DFT results

1. Tl2SiSe3 in P-1, -2.4% biaxial strain in the (001) plane: GGA-PBEsol lowest ω_opt(Γ) (< 0 if imaginary) 25.04 cm^-1
2. V5Pd in Cmmm, uniaxial [001] strain of -2.25%: SevenNet-l3i5 (machine-learned potential) lowest ω_opt(Γ) (< 0 if imaginary) -66.13 cm^-1
3. AgFeS2 in I-4: HISS lowest ω_opt(Γ) (< 0 if imaginary) 44.81 cm^-1
4. NaBiS2 in Pm: PET-OMat-S (machine-learned potential) lowest ω_opt(Γ) (< 0 if imaginary) 69.49 cm^-1, lattice thermal conductivity (κ_xx + κ_yy + κ_zz)/3 at room temperature 2.006 W/m·K, directionally averaged lattice thermal conductivity at room temperature without isotope scattering 2.017 W/m·K
5. YCu4Zn2 in I4/mmm, +2.25% biaxial strain parallel to (001): r²SCAN lowest ω_opt(Γ) (< 0 if imaginary) 91.93 cm^-1
6. CsLiPtF6 in P312: HSE lowest ω_opt(Γ) (< 0 if imaginary) 43.62 cm^-1
7. RhCo5 in P4/mmm, in the RhCu5 lattice: HSE lowest ω_opt(Γ) (< 0 if imaginary) 83.93 cm^-1
8. MgHgSeTe in R3m: BEEF-vdW lowest ω_opt(Γ) (< 0 if imaginary) 33.42 cm^-1
9. Ti3Zn2Ga in Cmmm: HSE lowest ω_opt(Γ) (< 0 if imaginary) 132.8 cm^-1
10. BAl3N3P in Amm2: GGA-PBEsol lowest ω_opt(Γ) (< 0 if imaginary) 180.2 cm^-1
11. VIr2Rh in P4/mmm, -1% biaxial strain parallel to (110): PET-OMAD-S (machine-learned potential) lowest ω_opt(Γ) (< 0 if imaginary) 128.4 cm^-1
12. InGaPAs in Pmm2: HSE lowest ω_opt(Γ) (< 0 if imaginary) 50.67 cm^-1
13. BaSr3S4 in Cmmm: PET-OMat-S+D3(BJ) (machine-learned potential) lowest ω_opt(Γ) (< 0 if imaginary) 75.86 cm^-1, lattice thermal conductivity (κ_xx + κ_yy + κ_zz)/3 at room temperature 6.500 W/m·K, directionally averaged lattice thermal conductivity at room temperature without isotope scattering 6.541 W/m·K
14. ErScO2 in R-3m: SevenNet-l3i5 (machine-learned potential) lowest ω_opt(Γ) (< 0 if imaginary) 107.7 cm^-1
15. Hf2S3Te in P3m1: HSE06+D3(BJ) lowest ω_opt(Γ) (< 0 if imaginary) 27.63 cm^-1
16. cubic LaFeO3: CHGNet 0.3.0 (machine-learned potential) lowest ω_opt(Γ) (< 0 if imaginary) -145.9 cm^-1
17. Cd2Si2PSbAs2 in C2: r²SCAN lowest ω_opt(Γ) (< 0 if imaginary) 49.77 cm^-1
18. CaSnTe2 in P4/mmm: PET-OMat-S (machine-learned potential) lowest ω_opt(Γ) (< 0 if imaginary) -29.26 cm^-1
19. cuprite (Cu2O), uniaxial [111] strain of +1.5%: GGA-PBEsol lowest ω_opt(Γ) (< 0 if imaginary) 66.88 cm^-1
20. V3Mn2Fe in P4/mmm: r²SCAN (remark: doubtful) lowest ω_opt(Γ) (< 0 if imaginary) 132.4 cm^-1
21. BeHg3S4 in I-42m, +1% biaxial (001) strain at constant perpendicular cell length: HSE lowest ω_opt(Γ) (< 0 if imaginary) 35.20 cm^-1
22. Ti3ReNi2 in P4/mmm, +3% uniaxial strain along [100], other dimensions held: GGA-PBEsol lowest ω_opt(Γ) (< 0 if imaginary) 94.33 cm^-1
23. P-Ti3AlC, -1.2% biaxial strain parallel to (001): HSE lowest ω_opt(Γ) (< 0 if imaginary) 217.4 cm^-1
24. K3TaSeTe3 in R3m, +2.4% strain along the [1-100] axis, no transverse cell relaxation: r²SCAN lowest ω_opt(Γ) (< 0 if imaginary) 42.32 cm^-1
25. LaGaSiN in P4/nmm: PET-OMat-S (machine-learned potential) lowest ω_opt(Γ) (< 0 if imaginary) 51.01 cm^-1
26. Mo3S4SeTe in Cm: r2SCAN+D3(BJ) lowest ω_opt(Γ) (< 0 if imaginary) 98.40 cm^-1
27. Hf2Pt2ZnHg in C2/m, +0.8% biaxial strain in the (001) plane: SevenNet-l3i5 (machine-learned potential) lowest ω_opt(Γ) (< 0 if imaginary) 38.78 cm^-1
28. VNb4N5 in P-6m2: GGA-PBEsol lowest ω_opt(Γ) (< 0 if imaginary) 116.2 cm^-1
29. GaTaO4 in F-43m: r²SCAN lowest ω_opt(Γ) (< 0 if imaginary) 18.91 cm^-1, relative permittivity ε_r (electronic contribution, averaged over directions) 2.248, long-wavelength index of refraction (isotropic average) 1.499, optical birefringence (extraordinary minus ordinary) 0.000
30. tetragonal AgGaS2, -3% biaxial strain parallel to (001): GGA-PBEsol lowest ω_opt(Γ) (< 0 if imaginary) 34.54 cm^-1
31. Sr2SiO4 in P21/m: MACE-MPA-0 (machine-learned potential) lowest ω_opt(Γ) (< 0 if imaginary) -45.51 cm^-1
32. MoRu4Co in R3: PET-OMat-S (machine-learned potential) lowest ω_opt(Γ) (< 0 if imaginary) 145.9 cm^-1